Calculated properties

Q: What does PBEsol give for the band of the bend of CH bonded to two C and Hf (mixed with the C-C stretch of CH bonded to two C and Hf; the highest in wavenumber of 6 such; 2 modes per cell) at the reacting site after the step O-H* + (O)2Hf(C5H5)(NMe2)* → (O)3Hf(C5H5)* + HNMe2 (earlier: HfCp(NMe2)3 binds at O-H and loses NMe2 as HNMe2, then the grafted group loses NMe2 as HNMe2 to another O-H) on SiO2 (amorphous, surface OH: 4.1 nm⁻²) (A_cell = 1.5 nm²) (remark: not checked against measurements; one small patch, and a learned potential made the glass; the product may have lower forms; rough, from few k-points)?
A: The infrared intensity per cell, sum of the two in-plane polarizations is 6.3 km/mol.